Computed values

Q: What does DFT-PBEsol give for a neutral germanium interstitial in Ge5Si3 in R3m (32 atoms per supercell)?
A: The largest shift of a host atom is 1.513 Å.

Q: What does DFT-r2SCAN give for a neutral lithium interstitial in ferroelectric NbLiO3 in R3c (40 atoms per supercell)?
A: The largest shift of a host atom is 0.407 Å.

Q: What does DFT-PBE give for a neutral copper interstitial in AlScN2 in P3m1 (36 atoms per supercell)?
A: The largest shift of a host atom is 0.202 Å.

Task: estimate the DFT-PBEsol result for a neutral Li interstitial in Li in Fm-3m (36-atom cell).
Answer: largest shift of a host atom 1.184 Å

Task: estimate the DFT-PBE result for a neutral lanthanum interstitial in NiLaSi in I4_1md (30 atoms per supercell).
Answer: largest shift of a host atom 0.526 Å

Q: What does DFT-PBEsol give for a neutral oxygen interstitial in TiHfC2 in R-3m (28 atoms per supercell)?
A: The largest shift of a host atom is 0.162 Å.

Task: estimate the DFT-PBE result for a neutral In interstitial in wolframite InTaO4 in P2/c (24-atom cell).
Answer: largest shift of a host atom 0.612 Å

Task: estimate the DFT-PBEsol result for a neutral oxygen interstitial in MoHfAs2 in Imm2 (36 atoms per supercell).
Answer: largest shift of a host atom 0.152 Å

Q: What does DFT-PBEsol give for a neutral O interstitial in MoN in P3m1 (36-atom cell)?
A: The largest shift of a host atom is 0.400 Å.

Q: What does DFT-PBEsol give for a neutral boron interstitial in orthorhombic OsB2 in Pmmn (24 atoms per supercell)?
A: The largest shift of a host atom is 0.171 Å.

Task: estimate the DFT-PBEsol result for a neutral oxygen interstitial in PtTiGe in R3m ((111)-oriented, in-plane biaxial strain of -0.5%, supercell size 24 atoms).
Answer: largest shift of a host atom 0.490 Å

Q: What does DFT-PBEsol give for a neutral carbon interstitial in Zr2CN in P4/nmm (32 atoms per supercell)?
A: The largest shift of a host atom is 0.341 Å.

Task: estimate the DFT-PBEsol result for a neutral oxygen interstitial in NbTaY2O8 in C2 (24 atoms per supercell).
Answer: largest shift of a host atom 0.851 Å

Task: estimate the DFT (LDA) result for a neutral hydrogen interstitial in B2NP in R3m (28 atoms per supercell).
Answer: largest shift of a host atom 0.610 Å

Q: What does DFT-PBEsol give for a neutral hydrogen interstitial in α-Ga4GeO8 (26 atoms per supercell)?
A: The largest shift of a host atom is 0.195 Å.

Q: What does DFT-PBE give for a neutral Fe-on-Sb antisite in LaFe4Sb12 in Im-3 (34-atom cell)?
A: The largest shift of a host atom is 0.237 Å.

Q: What does DFT-PBEsol give for a neutral lithium interstitial in Zr3HfO8 in Amm2 (24 atoms per supercell)?
A: The largest shift of a host atom is 0.262 Å.

Task: estimate the DFT-r2SCAN result for a neutral lithium interstitial in Ga3P2As in Cm (36 atoms per supercell).
Answer: largest shift of a host atom 0.068 Å

Task: estimate the DFT-PBE result for a neutral hydrogen interstitial in rutile MgF2 in P4_2/mnm (24 atoms per supercell).
Answer: largest shift of a host atom 0.176 Å

Task: estimate the PBE+D3(BJ) result for a neutral Mg interstitial in α-MgCl2 in R-3m (under +2% of biaxial strain in the (0001) plane, 36-atom cell).
Answer: largest shift of a host atom 1.399 Å

Q: What does DFT-PBEsol give for a neutral hydrogen interstitial in Ga2Sc2YN5 in R-3m (30 atoms per supercell)?
A: The largest shift of a host atom is 0.277 Å.

Q: What does DFT-r2SCAN give for a neutral oxygen interstitial in Si2CGe in R3m (28 atoms per supercell)?
A: The largest shift of a host atom is 0.243 Å.

Q: What does PBE+D3(BJ) give for a neutral fluorine interstitial in GaSe in P-6m2 (32 atoms per supercell)?
A: The largest shift of a host atom is 0.043 Å.

Task: estimate the DFT-PBEsol result for a neutral As interstitial in Ga2Al3As3Sb2 in P1 (30-atom cell).
Answer: largest shift of a host atom 1.425 Å